First-principles data

With DFT-r2SCAN, we obtain for a molybdenum interstitial defect (Mo_i) in CoSi2 (cobalt disilicide) [#225] (remark: not checked against measurements) a Mo defect formation energy (reference: elemental bulk Mo) of 0.33 eV.
With r2SCAN+rVV10, we obtain for one Ar atom in hydrogenated a-C containing 36 atom % H (C96H54 supercell) (at one cell's lowest site, centred 2.35 Å from the nearest atom of the undisturbed glass, closest contact Ar to H 2.44 Å) (remark: not checked against measurements; the glass is a bond-switching model) an incorporation energy E_inc (free-gas reference, negative means bound) of 0.24 eV and a solution-energy zero-point correction ΔE_ZPE of 0.02 eV.